First-principles data

| compound | space group | method | real part of the relative permittivity at 633 nm | imaginary part of the relative permittivity at 633 nm |
|---|---|---|---|---|
| CaLa3Rh8 | R3m | r2SCAN | -11 | 22 |
| Al2CoCrIr2Zr2 | P-4m2 | r2SCAN | 14 | 17 |
| CaPdCuP2 | I-4m2 | r2SCAN | 1.1 | 17 |
| Hf3ZrN (hafnium zirconium nitride) | Pm-3m | r2SCAN | -1.6 | 20 |
| BaNbRhAs2 (barium niobium rhodium arsenide) | I-4m2 | r2SCAN | 14 | 10 |
| CoNi2B (cobalt nickel boride) | Cmcm | r2SCAN | -8.8 | 19 |
| Sr2Pd6AlAs (strontium palladium aluminum arsenide) | R-3m | r2SCAN | 0.03 | 16 |
| Zr4Cu2S (zirconium copper sulfide) | C2/m | r2SCAN | -2.3 | 17 |
| Mg2TaNb3N6 (magnesium tantalum niobium nitride) | C2/m | r2SCAN | -1.0 | 18 |
| Rh4CuZn3 intermetallic | I4/mmm | r2SCAN | -2.5 | 11 |
| Ba2Au5Si2 (barium gold silicide) | P4/mmm | r2SCAN | -2.2 | 9.8 |
| ErAlGe (erbium aluminum germanide) | Cmcm | r2SCAN | 3.1 | 25 |
| ScMgRh4 intermetallic | F-43m | r2SCAN | -18 | 32 |
| PdRhO3 (palladium rhodium oxide) | Cmmm | r2SCAN | 11 | 8.0 |
| krutaite (CuSe2) | - | r2SCAN | 7.0 | 3.9 |
| BaBi intermetallic | C2/m | r2SCAN+rVV10 | 12 | 9.2 |
| CaMnCoSi2 (calcium manganese cobalt silicide) | I-4m2 | r2SCAN | 5.3 | 16 |
| AsPt4Si2Sr2 | I-4m2 | r2SCAN | -2.0 | 16 |
| GaPSc4Se2 | P2/m | r2SCAN | 3.4 | 11 |
| HfNi4Al3 intermetallic | P4/mmm | r2SCAN | 2.5 | 11 |
| MoNiSi (molybdenum nickel silicide) | Pnma | r2SCAN | 4.1 | 24 |
| ZrAuZn4 | P6/mmm | r2SCAN | -2.5 | 17 |
| Y3RhIr2Zn2Sn | Amm2 | r2SCAN | -2.1 | 16 |
| CaLa2Cu9 intermetallic | R-3m | r2SCAN | -12 | 16 |